DFT results

According to r2SCAN, Y$_{2}$PdPt$_{4}$Si$_{3}$ in P$\bar{4}$m2 has a color coordinate L* of 74, a CIELAB a* of 1, a color parameter b* of 6 and a chroma C* of 6.

According to r2SCAN, HoRhSi in Pnma has a color coordinate L* of 73, a CIELAB a* of -4, a color parameter b* of 2 and a chroma C* of 4.

According to r2SCAN, Hf$_{2}$Ru$_{5}$B$_{2}$Sb in P4/mbm has a color coordinate L* of 75, a CIELAB a* of 0.00, a color parameter b* of -2 and a chroma C* of 2.

According to r2SCAN, MoPd$_{2}$Au$_{2}$ in P$\bar{3}$m1 has a color coordinate L* of 82, a CIELAB a* of 1, a color parameter b* of 1 and a chroma C* of 1.

At the r2SCAN level, Zr5N6 in C2/m shows a color coordinate L* of 46, a CIELAB a* of 2, a color parameter b* of -23 and a chroma C* of 23.

According to r2SCAN+rVV10, Ba$_{2}$AgAu$_{3}$Sb$_{4}$ in P$\bar{4}$m2 has a color coordinate L* of 73, a CIELAB a* of 0.00, a color parameter b* of -4 and a chroma C* of 4.

At the r2SCAN level, YScRh in Pnma shows a color coordinate L* of 74, a CIELAB a* of 3, a color parameter b* of -1 and a chroma C* of 4.

According to r2SCAN, CaCu$_{2}$Zn$_{2}$ in I4/mmm has a color coordinate L* of 93, a CIELAB a* of -2, a color parameter b* of 7 and a chroma C* of 8.

At the r2SCAN level, SrPtZn$_{11}$ in C2/m shows a color coordinate L* of 86, a CIELAB a* of 1, a color parameter b* of 2 and a chroma C* of 2.

At the r2SCAN level, HfCu$_{4}$Ag in F$\bar{4}$3m shows a color coordinate L* of 81, a CIELAB a* of 4, a color parameter b* of 3 and a chroma C* of 5.

According to r2SCAN+rVV10, Sc$_{5}$SiTe$_{5}$ in C2/m has a color coordinate L* of 69, a CIELAB a* of -1, a color parameter b* of -1 and a chroma C* of 2.

At the r2SCAN level, Co4InGe6 in I-42m shows a color coordinate L* of 75, a CIELAB a* of 0.00, a color parameter b* of -1 and a chroma C* of 1.

At the r2SCAN level, SmNiGe$_{3}$ in Cmmm shows a color coordinate L* of 78, a CIELAB a* of 0.00, a color parameter b* of 4 and a chroma C* of 4.

According to r2SCAN, Y$_{2}$ScRh$_{4}$Ge$_{3}$ in P$\bar{4}$m2 has a color coordinate L* of 75, a CIELAB a* of 0.00, a color parameter b* of -2 and a chroma C* of 2.

According to r2SCAN, B27 FeB has a color coordinate L* of 78, a CIELAB a* of 1, a color parameter b* of 5 and a chroma C* of 5.

At the r2SCAN level, Hf$_{2}$Ni$_{3}$Cu$_{4}$ in C2/m shows a color coordinate L* of 80, a CIELAB a* of 2, a color parameter b* of 4 and a chroma C* of 4.